{"formula": "dissociation of adsorbed MoO2Br2 into adsorbed MoOBr2 and O on Al-precovered Mo(110) (14.3 Al atoms per nm²)", "case": "A = 1.12 nm²", "xc": "optB88-vdW//rev-vdW-DF2", "remark": "the same calculation in rev-vdW-DF2 missed its lab check on clean surfaces' barriers; the barrier may be far too high, as the top wasn't joined to the reactant; no saddle, as the path falls straight to the products", "energy of the proposed path's top relative to the gas-phase reactant [eV]": -3.59}
{"formula": "formation of SiBr2N(CH3)2* and Br* from adsorbed SiBr3N(CH3)2 on (010)-oriented ScSi with Sc/Si surface termination (Miller indices for c < a < b)", "xc": "RPBE//rev-vdW-DF2", "remark": "it probably has a faster way to split; no saddle, as the path falls straight to the products; a reactant or product has no intact minimum; further bonds break past the saddle", "energy of the proposed path's top relative to the gas-phase reactant [eV]": -0.13}
{"formula": "the reaction SiH3N(CH3)2* → SiH2N(CH3)2* + H* on Si-terminated NbSi2(10-12) precovered with 3.9 N(CH3)2 per nm²", "case": "1.53 nm² cell", "xc": "RPBE//rev-vdW-DF2", "remark": "the layer rearranges into a higher form than its reference, and a lower one may exist; getting through the layer probably has a higher barrier; no saddle, as the path falls straight to the products", "energy of the proposed path's top relative to the gas-phase reactant [eV]": 1.34}
{"formula": "MoO2Br2* dissociation into MoOBr2* and O* on Si-terminated Mo3Si(110) with 7.4 preadsorbed Br atoms per nm²", "case": "A = 1.35 nm²", "xc": "rev-vdW-DF2", "remark": "this method missed its lab check on clean surfaces' barriers; the layer rearranges into a higher form than its reference, and a lower one may exist; any barrier to entering the layer is left out; no saddle, and the path may rise further", "energy of the proposed path's top relative to the gas-phase reactant [eV]": 0.27}
{"formula": "RuF5* → RuF4* + F* on a RuSi(110) slab (CsCl type, Ru/Si-terminated) with a preadsorbed H coverage of 10.3 nm⁻²", "case": "A = 0.97 nm²", "xc": "rev-vdW-DF2", "remark": "this method missed its lab check on clean surfaces' barriers; the barrier may be far too high, as the path may not begin at the reactant's lowest pose; the layer rearranges into a higher form than its reference, and a lower one may exist; the barrier may be far too high, as the top wasn't joined to the reactant; no saddle, as the path falls straight to the products", "energy of the proposed path's top relative to the gas-phase reactant [eV]": -3.82}
{"formula": "the reaction RhCl3* → RhCl2* + Cl* on Rh(111) precovered with 11.9 Al per nm²", "case": "1.01 nm² cell", "xc": "r2SCAN+rVV10//rev-vdW-DF2", "remark": "the same calculation in rev-vdW-DF2 missed its lab check on clean surfaces' barriers; the energy of spin polarization is rev-vdW-DF2's; the search may have missed a lower arrangement of the layer; no saddle, as the path falls straight to the products; the slab's lower magnetic state isn't used; a reactant or product has no intact minimum", "energy of the proposed path's top relative to the gas-phase reactant [eV]": -2.74}